Calculated properties

compound, space group, system, method, shortest Cd–Cd distance [angstrom]
CdIn5Ga2As6Sb2, P1, close pair, r2SCAN, 3.959
CdIn5Al6N12, "Pmm2, orthorhombic", well-separated dopants, r2SCAN, 4.605
Hf5CdSi4, "P1, triclinic", closely spaced impurity pair, r2SCAN, 3.198